When orthorhombic In4PAs3 (space group Pmm2, orthorhombic) is calculated with DFT-PBE, the lattice parameter a is 4.336 Å, the length of lattice vector b is 8.685 Å, the cell parameter along the c axis is 6.124 Å, the calculated density is 5.149 g/cm3, the mean distance to the closest neighbouring atom is 2.634 Å and the average distance between In and its 4 nearest neighbours is 2.656 Å.

When a two-dimensional crystal of alpha-HfNBr (1 layer) is calculated with rVV10, the electron affinity χ is 3.98 eV.

When the (010) surface of CoNiGeSi (space group Pmn21) (5.3 Å film) is calculated with DFT-r2SCAN, the DOS within ~0.2 eV of EF is 0.987 states/eV per atom.

When a neutral N interstitial defect (N_i) in rock-salt NbC (space group Fm-3m, cubic) (54-atom cell) is calculated with DFT-r2SCAN, the maximum host-atom displacement Δr_max is 0.272 Å.

When orthorhombic NaLi3Cu4O4 (space group Imm2, orthorhombic) is calculated with DFT-r2SCAN, the formation energy is -1.21 eV per atom.

We ran MACE-MPA-0 (machine-learned potential) on a neutral Si-on-C antisite (site 2 of 3) in a sheet of PbSi3C3Sn (32-atom cell, from the pure elements) and found that its defect formation enthalpy ΔHf is 1.99 eV.

We ran DFT-r2SCAN on orthorhombic K2PdAs2 (1 0 0) (space group Cmcm, orthorhombic) (9.9 Å film) and found that its vacuum work function is 2.91 eV.

We ran DFT-r2SCAN on tetragonal Li4NH (0 0 1) (space group I41/a, tetragonal) (4.9 Å film) and found that its computed minimum direct band gap is 1.442 eV.

When a neutral S antisite on the Se site (SSe) (next to 3 W) in monoclinic W3MoS5Se3 (space group Pm, monoclinic) (24-atom cell) is calculated with rev-vdW-DF2, the mean outward displacement of first-shell atoms from the defect site is -0.024 Å and the maximum host-atom displacement Δr_max is 0.035 Å.

When the (100) surface of Sc5GaN6 (space group C2/m) (13.5 Å film) is calculated with vdW-DF2, the electron affinity χ is 3.32 eV.

When orthorhombic MnZnTe2 (0 0 1) (space group Pnnm, orthorhombic) (8.3 Å film) is calculated with DFT (LDA), the vacuum work function is 4.86 eV.

We ran rSCAN on beta-SbO2 (1 1 0) (7.9 Å film) (remark: doubtful: it includes the strain energy of another functional's geometry) and found that its surface energy per unit area is 1.30 J m⁻².